DFT results

We ran DFT (LDA) on orthorhombic Fe₂PtNi (space group Pmm2, orthorhombic) (biaxially strained by -1% in the (010) plane) and found that its volume is 11.7 Å³ per atom.
When tetragonal TaNbC₂ (space group P4/mmm, tetragonal) is calculated with DFT-PBE (remark: doubtful: it includes the strain energy of another functional's geometry), the energy of formation is -0.63 eV per atom.
We ran DFT-PBEsol on willemite-II silicon nitride (space group I4̄3d, cubic) and found that its mean electron mass is 0.60 electron masses. In experiments on Si3N4 (amorphous), the electron mass is 0.5 m_e (film, approximate value).
We ran DFT-r2SCAN on CdZnTe2 (space group P3m1) (+1% biaxial strain in the (0001) plane) (remark: without LO-TO splitting) and found that its top optical phonon is 170 cm⁻¹.
We ran DFT-PBE on rhombohedral BaSrHf₂O₆ (space group R3m, rhombohedral) and found that its hole mass (harmonic mean over directions) is 1.175 m_e.
We ran MACE-MPA-0 (machine-learned potential) on orthorhombic AuHgPb₈ (space group C222, orthorhombic) (biaxially strained by -3% in the (010) plane) and found that its volume is 30.8 Å³ per atom.
We ran DFT (LDA) on trigonal Li₂F (space group P3̄m1, trigonal) and found that its volume is 11.3 Å³ per atom.
When TiMoVN3 (space group Imm2) is calculated with DFT (LDA), the computed band gap is 0.00 eV.
When triclinic ZrTi₃O₈ (space group P1, triclinic) (biaxially strained by +1% in the (001) plane, cell otherwise fixed) is calculated with DFT-PBE, the computed band gap is 2.36 eV.
We ran rSCAN on an atomically thin sheet of tungsten diselenide (+1% equibiaxial in-plane strain) and found that its energy relative to the unstrained cell is 2.780 meV/atom and its mean in-plane stress, positive in tension is 1.506 N/m.
We ran MACE-MPA-0 (machine-learned potential) on monoclinic YScTa₂O₈ (space group P2, monoclinic) (-0.8% uniaxial deformation along [010]) and found that its volume is 12.5 Å³ per atom.
We ran DFT-PBE on tetragonal PbCaV₂O₆ (space group P4/mmm, tetragonal) and found that its density of states within about 0.2 eV of the Fermi level is 0.340 states/eV per atom and its spin polarisation near the Fermi level is 10.65 %.
When YVO3 (space group Imma) (+2% uniaxial strain along [010], other dimensions held) is calculated with CHGNet 0.3.0 (machine-learned potential), the energy relative to the unstrained cell is 2.166 meV/atom and the uniaxial stress, positive in tension is 2.906 GPa.
We ran DFT-r2SCAN on HfGeZrTiO8 (space group I-4) and found that its mean electron mass is 2.53 electron masses.
We ran PET-OMAD-S+D3(BJ) (machine-learned potential) on rhombohedral GaAl₆N₇ (space group R3m, rhombohedral) (biaxially strained by -1.5% in the (0001) plane) and found that its volume is 10.2 Å³ per atom.
When wurtzite AlP (space group P63mc) (+2% uniaxial strain along [1-100], other dimensions held) is calculated with PBE0, the computed band gap is 3.29 eV. When unstrained AlP (F-43m) is measured, the band gap is 2.5 eV (0 K).